DFT results

clean monoclinic ZrO₂(-111) slab, surface Zr atom (bonded to 6 O, and to N of the adsorbate; 0.9 Å below the adsorbate-free surface's top heavy atom; one of 2 alike) beside intact adsorbed Sn(NMe2)4, coverage = 0.75/nm2 | r2SCAN+rVV10 | minimum Zr–O bond length: 2.08 angstrom | d_max(Zr–O): 2.37 angstrom | Zr–N bond length to the adsorbate: 2.31 angstrom